Computed values

| Crystal | Space group | System | Theory | Remark | Result |
|---|---|---|---|---|---|
| gas-phase reaction GeH3(NiPr2) → GeH2 + HNiPr2 | - | - | CCSD(T)//PBE0-D3(BJ) | not checked against measurements | single-step enthalpy barrier at 298 K 208.9 kJ mol⁻¹ |
| 4H-SiC | - | oxygen–fluorine complex (O<sub>i</sub>–F<sub>C</sub>), lowest-energy configuration for each charge state | HSE06 | not checked against measurements | hydrostatic strain-induced shift in formation energy for charge state q = 0 at ΔV/V = -1.5% 226 meV; hydrostatic strain-induced shift in formation energy for charge state q = 0 at ΔV/V = +1.5% -220 meV; E<sub>form</sub>(ε<sub>biax</sub> = -2%) − E<sub>form</sub>(ε<sub>biax</sub> = 0), (001) plane, q = 0 576 meV; E<sub>form</sub>(ε<sub>biax</sub> = +2%) − E<sub>form</sub>(ε<sub>biax</sub> = 0), (001) plane, q = 0 -634 meV; ΔE<sub>form</sub> (-1% strain, uniaxial stress ∥ [100], q = 0, most stable orientation) 86 meV; ΔE<sub>form</sub> (+1% strain, uniaxial stress ∥ [100], q = 0, most stable orientation) -142 meV |
| polar Pca2₁ phase of ZrO<sub>2</sub> with 6.25 cat.% Sc and compensating vacancies on 1.56% of O sites | - | film orientation (111), -3% biaxial strain, single quasi-random Zr<sub>30</sub>Sc<sub>2</sub>O<sub>63</sub> supercell, lowest unconstrained path located for switching 32 formula units | PBEsol | not checked against measurements; the path passes a structure below both polar states | polarization reversal barrier 6.0 meV per formula unit |
| Cu | Fm-3m | substitutional Ru-F pair (both on Cu sites), 108 atoms in the defect-free supercell | RPBE on rescaled r2SCAN geometries | the same calculation in r2SCAN missed its lab check on indium's pairs in Cu and Ag | binding energy (most stable structure identified, positive for attraction and negative for repulsion) 0.024 eV |
| SrPdIn | Pnma | after r2SCAN structural relaxation, unit cell with b < a < c | HSE06 | - | ρλ along the a axis at constant λ 24.6 ×10⁻¹⁶ Ω m²; (ρ₀λ)_b, constant mean free path 12.0 ×10⁻¹⁶ Ω m²; (ρ₀λ)_c, constant mean free path 33.5 ×10⁻¹⁶ Ω m²; product of bulk resistivity and electron mean free path ρ<sub>0λ</sub> (constant λ, conductivity averaged over directions) 19.5 ×10⁻¹⁶ Ω m² |
| amorphous HfO<sub>2</sub> surface with an OH density of 6.7 nm⁻² | - | reaction HexSH → C6H13S* + H* (by S-H scission; HexSH = hexanethiol), 1.19 nm² periodic slab model | ωB97M-V//r2SCAN+rVV10 | not checked against measurements; one patch of a glass that a learned potential made; other bonds change too | final-state energy with products adsorbed, relative to reactants at infinite separation -0.90 eV |
| Sc<sub>5</sub>Re<sub>2</sub>C<sub>7</sub> | Cmmm | at the r2SCAN equilibrium geometry, lattice constants ordered c < a < b | r2SCAN | - | ρλ along the a axis at constant λ 16.5 ×10⁻¹⁶ Ω m²; (ρ₀λ)_b, constant mean free path 142 ×10⁻¹⁶ Ω m²; (ρ₀λ)_c, constant mean free path 25.1 ×10⁻¹⁶ Ω m²; product of bulk resistivity and electron mean free path ρ<sub>0λ</sub> (constant λ, conductivity averaged over directions) 27.9 ×10⁻¹⁶ Ω m² |
| a-InGaZnO (In:Ga:Zn = 3:1:2) | - | In atom (bonded to 5 O; 3.07 Å from the defect) at interstitial H (charge +1; as a hydroxyl; nearest metals Zn at 2.5 Å, In at 2.7 Å, Ga at 2.8 Å, Ga at 3.0 Å and In at 3.1 Å) | LAK on r2SCAN geometries | such values missed their lab check, which had only other elements; a learned potential made the glass; the structure isn't a minimum in HSE06 | C_Q(¹¹⁵In) 239 MHz |